## Sr10O(PO4)6 (space group P3)
r²SCAN results
formation energy from the elements: -3.1 eV atom⁻¹

## Al2SiSe (space group I-42d)
AFQMC on the volume (with the RPA's size correction) results
bulk modulus from auxiliary-field quantum Monte Carlo: 66.2 GPa
V_AFQMC: 23.32 Å3/atom
AFQMC volume correction: -0.5 %